## hexagonal KAs4O6I (space group P6/mmm, #191)
DD-RSH-CAM results
calculated band gap E_g: 4.51 eV

## rhombohedral CaIn2PbBr6 (space group R3, #146), +1.5% uniaxial strain along [0001]
hybrid DFT (HSE06) results
calculated band gap E_g: 3.83 eV

## LiS8 (space group P-1)
r²SCAN+D3(BJ) results
volume per atom: 20.9 A^3/atom

## orthorhombic Hf2Ta2CN2 (space group Imm2, #44)
BEEF-vdW results
density of states N(E) averaged over approximately E_F ± 0.2 eV: 0.375 states/eV per atom

## B2 CoGa (space group Pm-3m), +1% uniaxial strain along [001]
DFT (r2SCAN) results
remark: doubtful: the average over energy may be far from the value at the Fermi level itself, and can even change the other way
density of states N(E) averaged over approximately E_F ± 0.2 eV: 0.617 states/eV per atom
mean Fermi velocity ⟨v_F⟩: 2.663 10⁵ m/s

## trigonal Hf3V2CN4 (space group P3m1, #156)
hybrid DFT (HSE06) results
calculated band gap E_g: 0.00 eV

## Al2B3N5 (space group Imm2), at 9 GPa
DFT (PBEsol) results
remark: without LO-TO splitting
highest phonon wavenumber at q = 0 (without LO–TO splitting): 1066 cm^-1

## InAl3N2As2 (space group P3m1), +1% biaxial strain in the (11-20) plane
DFT (PBEsol) results
volume per atom: 17.6 A^3/atom

## BaSr2Mg (space group P4/mmm)
MACE-MPA-0 (machine-learned potential) results
VRH shear modulus G: 9.28 GPa
aggregate Young's modulus Y (VRH): 22.93 GPa
elastic tensor component C11: 26.00 GPa
elastic tensor component C12: 7.99 GPa
elastic tensor component C13: 10.66 GPa
elastic tensor component C33: 19.75 GPa

## 1T-platinum ditelluride, -2.4% biaxial strain in the (0001) plane
hybrid DFT (HSE06) results
remark: without LO-TO splitting
highest phonon wavenumber at q = 0 (without LO–TO splitting): 186 cm^-1

## AlInGaBSb3As (space group Pm)
DFT (r2SCAN) results
formation energy per atom: 0.01 eV/atom

## K3ZnF6 (space group P-1), +3% biaxial strain in the (001) plane
hybrid DFT (HSE06) results
remark: doubtful: a missing or small moment may come from starting with too little spin, or none
calculated band gap E_g: 0.00 eV

## cubic In4SbN3 (space group Pm-3m, #221)
GFN1-xTB (tight binding) results
volume per atom: 18.3 A^3/atom

## Ag2HgSiS2Se2 (space group C2)
hybrid DFT (HSE06) results
calculated lowest direct bandgap: 1.373 eV

## monoclinic Bi2InO4F (space group C2/m, #12)
r²SCAN+D3(BJ) results
volume per atom: 13.9 A^3/atom

## SbPO2F6 (space group P-1)
r²SCAN+D3(BJ) results
electron band mass: 0.97 m_0